Q: What does optB86b-vdW give for Au2RuS8 (P-1)?
A: The ρ is 6.12 g/cm^3, the energy above the convex hull of competing phases is 85 meV/atom and the DOS at the Fermi level is 0.36 per eV per atom.

Task: estimate the r2SCAN+rVV10 result for SiPN3 (P2_1).
Answer: ρ 3.02 g/cm^3 and E_coh per atom 5.42 eV atom⁻¹

Task: estimate the r2SCAN meta-GGA result for Pd6B (C2/c).
Answer: ρ 10.99 g/cm^3, energy above the convex hull of competing phases -5 meV/atom, E_coh per atom 4.60 eV atom⁻¹ and DOS at the Fermi level 0.55 per eV per atom

Q: What does r2SCAN meta-GGA give for W2Mo2Fe3 (P6/mmm)?
A: The ρ is 12.56 g/cm^3, the energy above the convex hull of competing phases is 138 meV/atom, the E_coh per atom is 5.75 eV atom⁻¹ and the DOS at the Fermi level is 0.91 per eV per atom.